Calculated properties

With LAK on r2SCAN geometries, we obtain for hexagonal ZnO (P63mc) in which Ce substitutes for 2.08% of the Zn (dopant concentration 8.8×10²⁰ cm⁻³) (dopants neutral and periodically arranged, cell fixed at undoped r2SCAN, Wyckoff site symmetry m, no SOC) (remark: the same calculation in HSE06 missed its lab check; another form is close in energy, and other methods may prefer it; the relaxation didn't fully converge) a conductivity effective mass along c (pristine host, rigid-band model, same electron density) of 0.427 m₀ and an optical effective mass normal to c of the undoped host at the same electron density in the rigid-band approximation of 0.443 m₀.